A free-standing 0.81 nm diameter [100] nanowire of Al3Hf [I4/mmm] (D022 structure, 12 atoms per repeat, as Al9Hf3, 300 K, current along the wire) was studied in PBEsol + non-self-consistent spin-orbit coupling on rescaled r2SCAN geometries (remark: not checked against measurements; functionals differ widely on its moments), where its ballistic conductance equals 5.00 G₀, its ballistic conductance per cross-sectional area equals 0.746 ×10¹⁵ S/m², its ratio to the bulk's ballistic conductance per area equals 1.45 and its ratio to the bulk's conductivity (at the same constant relaxation time) equals 0.906. Within PBEsol on rescaled r2SCAN geometries, an unsupported Ø 0.65 nm nanowire with [0001] axial orientation, made of trigonal ditantalum nitride [P-3m1] (12 atoms per repeat, as Ta8N4, 300 K, current along the wire) (remark: not checked against measurements) is found to have a ballistic conductance of 1.48 G₀, a ballistic conductance per cross-sectional area of 0.352 ×10¹⁵ S/m², a ratio to the bulk's ballistic conductance per area of 0.386, a ratio to the bulk's conductivity (at the same constant relaxation time) of 0.0575 and a share of the ballistic conductance in the majority spin channel of 65 %.